Calculations on a Cl atom (in C3H7Cl2Si; bonded to Si; one of 2 alike) of reacted Si(nPr)Cl3 (split into C3H7Cl2Si (on O) and Cl (on Hf)) on a-HfO2 (6.7 OH/nm²) (adsorbed at a surface density of 0.84 × 10¹⁴ per cm²) with r2SCAN ΔSCF on r2SCAN+rVV10 geometries (remark: its lab check passed, but had no case like this; one small patch, and a learned potential made the glass; other products may be lower) yield a Cl 2p3/2 binding energy (referenced to the vacuum level of the adsorbate-free surface, calibrated to one measured line) of 204.60 eV. Calculations on a Cl atom (in Cl2HSi; bonded to Si, and to Al of the surface; one of 2 alike) of reacted SiHCl3 (split into Cl2HSi (on Al and O) and Cl (on Al)) on bare alpha-Al2O3 (0001) (adsorbed at a surface density of 0.73 × 10¹⁴ per cm²) with r2SCAN ΔSCF on r2SCAN+rVV10 geometries (remark: its lab check passed, but had no case like this; other products may be lower) yield a Cl 2p3/2 binding energy (referenced to the vacuum level of the adsorbate-free surface, calibrated to one measured line) of 205.94 eV.